- zinc-blende BeS (F-43m): r2SCAN mean lattice thermal conductivity at 300 K 150.9 W/(m K), mean lattice thermal conductivity at 300 K with a single isotope of each element 163.6 W/(m K)
- NiSb2 (Fm-3m): HSE06 (remark: without LO-TO splitting) top optical phonon 125 cm-1
- CdInAsS (R3m): mBJ calculated smallest direct gap 1.196 eV
- BaCuPF (P4/nmm): HISS calculated band gap 0.00 eV
- ScInN2 (P4mm): PBEsol energy of formation -0.90 eV/atom
- ZrAuCuZn (F-43m): PBEsol lowest optical phonon at the zone centre (negative if imaginary) 104.4 cm⁻¹
- α-SnS (Pnma), at 4.5 GPa: HSE06 calculated band gap 0.83 eV; vs observed: SnS (orthorhombic, Pnma) at ambient pressure: band gap 1.09 eV (300 K, direct)
- Pb2SnZnSe4 (Pm): PBEsol volume 30.0 Å³/atom